{"formula": "methylated amorphous SiO2 (a model of SiOCH), with 2.8 Si-CH3 and 1.4 OH per nm²", "case": "bis(N,N'-diisopropylacetamidinato)manganese adsorbed, 1.45 nm² cell", "xc": "transition-state theory on optB88-vdW//r²SCAN+rVV10", "remark": "not checked against measurements; one patch of a glass that a learned potential made; the slab may have a lower form", "Arrhenius Ea for molecular desorption at 250 °C [eV]": 1.36, "log10(k_des/s⁻¹) for molecular desorption at 150 °C": 3.8, "log10(k_des/s⁻¹) for molecular desorption at 250 °C": 7.0, "log10(k_des/s⁻¹) for molecular desorption at 350 °C": 9.1, "log10(k_des/s⁻¹) for molecular desorption at 450 °C": 10.5}
{"formula": "bare Ru(0001)", "case": "RuO4 adsorbed on a full inhibitor layer of butyltrihydroxysilane (bound by Si(nBu)(OH)3 → SiC4H11O3* + ½ H2; 5.1 per nm²), less one molecule per cell,, 1.57 nm² cell", "xc": "transition-state theory on optB88-vdW//r²SCAN+rVV10", "remark": "not checked against measurements; the adsorbed precursor is ionized, so this holds only at about one per cell; the reference layer relaxed to a lower form; with estimated vibrations", "Arrhenius Ea for molecular desorption at 250 °C [eV]": 1.10, "log10(k_des/s⁻¹) for molecular desorption at 150 °C": 2.3, "log10(k_des/s⁻¹) for molecular desorption at 250 °C": 4.8, "log10(k_des/s⁻¹) for molecular desorption at 350 °C": 6.5}